Simulation summary

Calculations on the etch step (*O)3SiF + H2O(g) → (*O)2SiF(OH) + *OH (H2O breaking the Si-O back bond) on α-cristobalite SiO2(101) with 4.9 F per nm² (1.63 nm² cell) with HSE06-D3(BJ)//r²SCAN+rVV10 with a ωB97M-V cluster correction (remark: not checked against measurements) yield a pre-reaction adsorption energy (negative = favorable) of -0.28 eV and an energy of the product state with respect to the non-interacting reactants of 0.39 eV. Calculations on the etch step (*Si)2(*SiCl)Si• + C2F6(g) → (*Si)2(*SiCl)SiF + CF3(CF2)(g) (the dangling bond taking F from C2F6) on Si(100)-(2×1), with one Cl on each dimer atom (1.18 nm² cell) with RPBE//r²SCAN+rVV10 (remark: not checked against measurements) yield a pre-reaction adsorption energy, negative for a bound state of 0.21 eV, a reaction energy from the separated reactants to the separated products of -0.41 eV, an energy of reaction from the isolated reactants to the adsorbed products, without desorption of -0.31 eV and an E_des(product) of -0.10 eV. With HSE06-D3(BJ)//r²SCAN+rVV10, we obtain for the ligand transfer F* + SiCl4 → Cl* + SiFCl3, which hands Cl to the added Zr atom (originally bonded to 6 F) on β-ZrF₄(100) + 1 ZrF₄ unit (A = 1.54 nm² per surface cell) (remark: not checked against measurements) a pre-reaction adsorption energy, negative for a bound state of -0.53 eV, a reaction energy from the separated reactants to the separated products of -0.23 eV, an energy of reaction from the isolated reactants to the adsorbed products, without desorption of -0.78 eV and an E_des(product) of 0.55 eV. With HSE06-D3(BJ)//r²SCAN+rVV10, we obtain for the reaction C2H2(g) → C2H2* (addition to dangling bonds; one C atom bonds to each site) at neighbouring atoms of two dimers in one row (bare Ge and bare Ge) on clean Ge(001)-(2×1) (lateral cell area of 2.56 nm²) (remark: not checked against measurements) an adsorption energy prior to reaction, negative for binding of -0.55 eV and an overall reaction energy, from the separated reactants to the product of -0.16 eV.